DFT results

InLaFr2I6 [Fm-3m]; DD-RSH-CAM; computed band gap 3.8 eV
MgK2BrClI2 [Immm]; hybrid DFT (HSE06); computed band gap 4.6 eV
Ga4AsP3 [I-42m]; DFT (r2SCAN); computed band gap 1.7 eV; vs measured: GaP0.75As0.25 (alloy, F-43m): band gap = 2.12 eV (300 K, indirect, single-crystal epitaxial film, optical measurement)
MgGeSe2 [R-3m]; revPBE0; computed band gap 1.9 eV